DFT results

According to ωB97M-V without VV10//ωB97X-D3(BJ), gaseous RhCl(CO)3 (name: tricarbonylchlororhodium) has a dipole moment of 3.50 D.

At the rev-vdW-DF2 level, gaseous Ga(C7H13N)(N3)H2 (C7H13N has SMILES C1CN2CCC1CC2) (from the crystal with space group P21/c, 8 formula units per primitive cell, an ordered model of a disordered crystal) shows a dipole moment of 7.75 D and a mean Ga-N bond length of 2.025 Å.

At the PBE0-D3(BJ) level, gaseous BiMe2(OiPr) shows a dipole moment of 1.78 D, a HOMO energy of -6.71 eV, a theoretical HOMO-LUMO gap of 6.01 eV, a zero-point energy of 443.4 kJ/mol, a standard entropy at 298 K of 458 J/(mol K) and a harmonic wavenumber of the strongest infrared band of 1167 cm-1.

According to PBE0-D3(BJ), gaseous [Li(NH2)]2 has a dipole moment of 0.00 D, a HOMO energy of -5.73 eV, a theoretical HOMO-LUMO gap of 5.21 eV, a zero-point energy of 136.8 kJ/mol, a standard entropy at 298 K of 289 J/(mol K) and a harmonic wavenumber of the strongest infrared band of 559 cm-1.

At the ωB97M-V without VV10//ωB97X-D3(BJ) level, gaseous OsS2 (name: osmium disulfide) shows a dipole moment of 1.08 D.

At the ωB97X-D3(BJ) level, gaseous RuH(OC6H5)(C6H6) shows a dipole moment of 5.20 D.

At the rev-vdW-DF2 level, gaseous Al2Cl6, the dimer of AlCl3 (from the crystal with space group C2/m, 2 formula units per primitive cell) shows a dipole moment of 0.00 D and a lowest harmonic wavenumber of 15 cm-1.

At the scalar-relativistic r2SCAN level, an isolated system of one neutral chlorine atom and one neutral ruthenium atom (lowest-energy state found, μ > 0 for Ru(δ+) polarity) shows a dipole moment (0.25 Å apart) of -0.23 D, a dipole moment (0.3 Å apart) of -0.41 D, a dipole moment (0.35 Å apart) of -1.30 D, a dipole moment (0.4 Å apart) of -0.95 D, a dipole moment (0.45 Å apart) of -0.91 D and a dipole moment (0.5 Å apart) of 0.64 D.

At the ωB97M-V without VV10//ωB97X-D3(BJ) level, gaseous GeF4(OH2) (name: aquatetrafluorogermanium) shows a dipole moment of 4.56 D.

According to scalar-relativistic r2SCAN, an isolated pair of neutral Si and Zn atoms (lowest electronic state found, positive if the Zn end is positive) has a dipole moment (0.5 Å apart) of 1.55 D, a dipole moment (0.6 Å apart) of 1.21 D, a dipole moment (0.7 Å apart) of 1.60 D, a dipole moment (0.8 Å apart) of 0.50 D, a dipole moment (0.9 Å apart) of 0.36 D and a dipole moment (1 Å apart) of 0.36 D.

At the ωB97M-V without VV10//ωB97X-D3(BJ) level, gaseous SiHMe(OEt)2 (name: diethoxy(methyl)silane (DEMS)) shows a dipole moment of 1.03 D.

According to ωB97M-V without VV10//ωB97X-D3(BJ), gaseous GeH2F (name: fluorogermyl radical) has a dipole moment of 2.16 D.